Calculated properties

| Compound | Symmetry | System | Theory | Remark | Result |
|---|---|---|---|---|---|
| HfCs2BrI5 | No. 107 | neutral hydrogen interstitial, 36 atoms per supercell | HSE06 | doubtful | net magnetic moment of the simulation cell (spin only) 1 μB |
| Al6PAs5 | No. 21 | tin substitutional on arsenic (site 1 of 3), 1 out of 10 | optB86b-vdW | doubtful | net magnetic moment of the simulation cell (spin only) 0.002 μB; maximum local spin moment 0.000 μB |
| AlB2N3 | No. 6 | neutral vacant nitrogen site (site 2 of 6), 48 atoms per supercell | r²SCAN | - | net magnetic moment of the simulation cell (spin only) 1 μB; maximum local spin moment 0.121 μB |
| NiPtTi2Ge2 | No. 115 | neutral germanium on the nickel site, 24 atoms per supercell | optPBE-vdW | doubtful: the moment doesn't fit the electron count, so bands are partly filled on this k-mesh | net magnetic moment of the simulation cell (spin only) 1.888 μB; maximum local spin moment 0.294 μB |
| KAg2VO4 | I-42m | neutral V vacancy, 32-atom cell | r²SCAN | doubtful: the moment doesn't fit the electron count, so bands are partly filled on this k-mesh | net magnetic moment of the simulation cell (spin only) 4.332 μB; maximum local spin moment 0.749 μB |
| NiMnCl6 | No. 162 | neutral chlorine interstitial, 24 atoms per supercell | LDA | - | net magnetic moment of the simulation cell (spin only) 16 μB; maximum local spin moment 3.501 μB |
| Al2O3 | Pbcn | Br substituting for O (site 1 of 2), 1 in 24 | LDA | - | net magnetic moment of the simulation cell (spin only) 0.925 μB; maximum local spin moment 0.077 μB |
| ordered ZnS0.75Se0.25 | No. 160 | copper substitutional on zinc (site 3 of 4), 1 out of 16 | vdW-DF2 | doubtful | net magnetic moment of the simulation cell (spin only) 0.480 μB; maximum local spin moment 0.157 μB |
| cubic magnesium nitride | - | molybdenum substitutional on magnesium, 1 out of 24 | r²SCAN | - | net magnetic moment of the simulation cell (spin only) 4 μB; maximum local spin moment 1.723 μB |
| RuZrI6 | No. 157 | scandium substitutional on zirconium, 1 out of 6 | SCAN+rVV10 | - | net magnetic moment of the simulation cell (spin only) 1.002 μB; maximum local spin moment 0.252 μB |
| HgZn3Se2Te2 | P3m1 | Bi substituting for Se (next to 4 Zn), 1 in 8 | r²SCAN | doubtful: the moment doesn't fit the electron count, so bands are partly filled on this k-mesh | net magnetic moment of the simulation cell (spin only) 0.555 μB; maximum local spin moment 0.085 μB |
| Al5GaP6 | No. 146 | neutral vacant aluminum site (site 2 of 3), 48 atoms per supercell | r²SCAN | - | net magnetic moment of the simulation cell (spin only) 3 μB; maximum local spin moment 0.359 μB |
| MnV2ZrO6 | R3 | neutral H interstitial, 40-atom cell | PBEsol | - | net magnetic moment of the simulation cell (spin only) 3 μB; maximum local spin moment 3.980 μB |
| PuKCO5 | No. 194 | neutral vacant potassium site, 48 atoms per supercell | PBEsol | - | net magnetic moment of the simulation cell (spin only) 17 μB; maximum local spin moment 2.227 μB |
| Al7As2Sb5 | No. 8 | neutral vacant aluminum site (site 2 of 7), 42 atoms per supercell | PBEsol | doubtful: the moment doesn't fit the electron count, so bands are partly filled on this k-mesh | net magnetic moment of the simulation cell (spin only) 0.849 μB; maximum local spin moment 0.089 μB |
| zinc peroxide (ZnO2) | No. 205 | palladium substitutional on zinc, 1 out of 16 | r²SCAN | - | net magnetic moment of the simulation cell (spin only) 2 μB; maximum local spin moment 1.284 μB |